DFT results

Calculations on the (001) facet of InSr<sub>3</sub>Zn (Cmcm) (film thickness 11.3 Å) with DFT (PBEsol) yield a vacuum work function of 2.91 eV.

With SG4, we obtain for a neutral Xe interstitial in PdZn2F6 (P-31m) (27-atom cell) (remark: doubtful: a missing or small moment may come from starting with too little spin, or none) a density of states N(E) averaged over approximately E<sub>F</sub> ± 0.4 eV of 0.242 states/eV per atom.

Calculations on ordered ScP<sub>0.2</sub>As<sub>0.8</sub> (Immm) with r2SCAN meta-GGA yield a heat of formation of -1.63 eV atom⁻¹.

Calculations on MoNb<sub>3</sub>Ru<sub>2</sub> (P4/mmm) with r2SCAN meta-GGA yield a cell parameter a of 3.188 Å, a length of lattice vector c of 9.505 Å, a mass density of 9.915 g cm⁻³, a ⟨d<sub>NN</sub>⟩ of 2.731 Å and a min. internuclear distance of 2.726 Å.

Calculations on a Se dopant on a S site (Se<sub>S</sub>) (site 2 of 3) in AgLa<sub>3</sub>S<sub>7</sub>Sn (P6<sub>3</sub>) (1 out of 14) with Hartree-Fock yield a calculated largest E<sub>g</sub> near the Fermi energy of 9.010 eV and a calculated HOMO-LUMO gap of 9.010 eV.

Calculations on BaF<sub>5</sub>Y (C2/c) with BLYP yield a calculated largest E<sub>g</sub> near the Fermi energy of 7.450 eV and a calculated HOMO-LUMO gap of 7.450 eV.

Calculations on a H dopant on an O site (H<sub>O</sub>) in alpha-Ga<sub>2</sub>O<sub>3</sub> (1 out of 24) with MACE-MPA-0 (machine-learned potential) yield a substitution energy E<sub>sub</sub> of 3.83 eV.

With PET-MAD-S 1.6 (machine-learned potential), we obtain for Ir4InSe8 (F-43m) (remark: without LO-TO splitting) a highest Γ-point phonon frequency of 231 cm-1.

Calculations on C<sub>6</sub>CrNb<sub>2</sub>V<sub>3</sub>W<sub>2</sub> (Pm) with HSE06 hybrid DFT yield a heat of formation of -0.30 eV atom⁻¹.

Calculations on a Fe dopant on an Al site (Fe<sub>Al</sub>) in gamma′-AlNi<sub>3</sub> (Pm-3m) (25% Fe-doped) with r2SCAN meta-GGA yield a density of states N(E) averaged over approximately E<sub>F</sub> ± 0.4 eV of 0.571 states/eV per atom, a spin polarisation of the electronic states near the Fermi level of -53.11 %, a net spin magnetic moment per cell of 7.909 Bohr magnetons and a highest spin magnetic moment among all atomic sites of 3.196 Bohr magnetons.

Calculations on NbSnS3Se (Pm) with HSE03 yield a density of states N(E) averaged over approximately E<sub>F</sub> ± 0.4 eV of 0.321 states/eV per atom.

With DFT (PBEsol), we obtain for the (100) facet of Ni<sub>6</sub>S<sub>2</sub>Si (I4mm) (film thickness 3.5 Å) a density of states N(E) averaged over approximately E<sub>F</sub> ± 0.2 eV of 1.118 states/eV per atom.

With DFT (PBEsol), we obtain for the (11-20) facet of CoNi<sub>2</sub>Pd (R3m) (film thickness 7.7 Å) a vacuum work function of 4.70 eV.

Calculations on an Al dopant on a Co site (Al<sub>Co</sub>) in CCoLa<sub>2</sub>Mg (P4/mmm) (1 out of 6) with r2SCAN meta-GGA yield a cell parameter a of 5.467 Å, a length of lattice vector c of 3.718 Å, an average nearest-neighbor distance at the 2-coordinate dopant site of 2.024 Å and a relative change in volume per atom of 1.343 %.

With r2SCAN meta-GGA, we obtain for the (001) facet of Ga<sub>3</sub>La (C2/m) (film thickness 6.9 Å) an E<sub>surf</sub> of 1.07 J/m^2.

With PET-OMat-S (machine-learned potential), we obtain for CdS<sub>3</sub>Se<sub>2</sub>Zn<sub>4</sub> (I-4m2) a volume of 22.6 A^3/atom.

Calculations on HfNi<sub>2</sub>Si<sub>2</sub> (I4/mmm) with r2SCAN meta-GGA yield a cell parameter a of 3.723 Å and a length of lattice vector c of 9.627 Å.

Calculations on the (10-10) surface of MgCuAs (P63mc) (17.7 Å film) with r2SCAN meta-GGA yield a calculated band gap of 0.00 eV.

Calculations on a Zn dopant on a Ga site (Zn<sub>Ga</sub>) in C<sub>2</sub>GaSTi<sub>4</sub> (P-6m2) (1 out of 4) with HSE06 hybrid DFT yield a density of states N(E) averaged over approximately E<sub>F</sub> ± 0.4 eV of 0.252 states/eV per atom.

With r2SCAN meta-GGA, we obtain for the (010) surface of In2GaSb3 (Imm2) (20.3 Å film) a calculated lowest direct bandgap of 0.453 eV.

With HISS, we obtain for the (11-20) facet of Al<sub>3</sub>As<sub>3</sub>GaSb (P3m1) (film thickness 8.2 Å) a calculated lowest direct bandgap of 2.270 eV.

Calculations on a thin (010)-oriented layer of Al<sub>2</sub>GaHf<sub>3</sub>NiPd<sub>2</sub> (~12 Å thick ({10-10} of the parent hexagonal lattice), outermost Pd replaced by Pt) with optB88-vdW yield a density of states N(E) averaged over approximately E<sub>F</sub> ± 0.2 eV of 0.574 states/eV per atom.

With DFT (PBEsol), we obtain for EuCuAuGe2 (F222) a volume of 18.6 A^3/atom.

With HSE06 hybrid DFT, we obtain for the (11-20) facet of AsAu<sub>2</sub>Ba<sub>2</sub>Sn (P-6m2) (film thickness 6.9 Å) (remark: doubtful: it includes the strain energy of another functional's geometry) an E<sub>surf</sub> of 0.67 J/m^2.

Calculations on PtSSe<sub>3</sub>Ta (P3m1) with AM05 yield a density of states N(E) averaged over approximately E<sub>F</sub> ± 0.4 eV of 0.340 states/eV per atom.

With r2SCAN meta-GGA, we obtain for the (11-20) facet of PScSeZr (R3m) (film thickness 7.3 Å) a density of states N(E) averaged over approximately E<sub>F</sub> ± 0.2 eV of 0.570 states/eV per atom.

With r2SCAN meta-GGA, we obtain for a neutral P vacancy defect (Vac<sub>P</sub>) (site 6 of 8) in AlGa<sub>6</sub>InP<sub>8</sub> (P1) (32-atom supercell, referenced to the pure elements) an E<sub>f</sub> of 2.24 eV.

With HSE12s, we obtain for the (010) facet of FeGeMn (Pmmn) (film thickness 5.7 Å) a calculated band gap of 0.00 eV.

With r2SCAN+D3(BJ), we obtain for neutral antisite Se on the S sublattice (Se<sub>S</sub>) (site 3 of 3) in GaIn<sub>5</sub>S<sub>3</sub>Se<sub>3</sub> (P1) (cell size N<sub>atoms</sub> = 36) an average nearest-neighbor outward relaxation at the defect site of 0.047 Å and a maximum displacement of a host atom from its unrelaxed position of 0.058 Å.

With DFT (PBEsol), we obtain for Sb substituting for Cd in CdZn4SeTe4 (Cm) (1 in 5) a net spin magnetic moment per cell of 1 Bohr magnetons and a highest spin magnetic moment among all atomic sites of 0.297 Bohr magnetons.

With r2SCAN meta-GGA, we obtain for an Al dopant on a Li site (Al<sub>Li</sub>) (site 1 of 3) in Li<sub>7</sub>O<sub>6</sub>Ta (R3) (1 out of 14) a substitution energy E<sub>sub</sub> of 3.37 eV.

With r2SCAN meta-GGA, we obtain for CrH<sub>5</sub>Rb<sub>2</sub> (P4/mmm) (remark: not the ground state) a highest spin magnetic moment among all atomic sites of 2.354 Bohr magnetons.